amorphous indium-gallium oxide (2:1 In:Ga), In atom (bonded to 6 O; to 7 O without the defect; 2.51 Å from the defect) at an O vacancy (charge +2; the missing O was bonded to 4 In; nearest metals In at 1.8 Å, In at 2.3 Å, In at 2.5 Å, In at 2.8 Å and Ga at 3.5 Å) / r²SCAN (remark: not checked against measurements; a learned potential made the glass; includes a lasting rearrangement of the glass; without the cell's charged background, about 0.2 eV higher per unit of positive charge; with the core hole its sign may differ) / initial-state chemical shift of the In 1s binding energy from its mean in the defect-free film -0.18 eV / initial-state In 1s core-level binding energy shift relative to the same atom in the defect-free structure -0.22 eV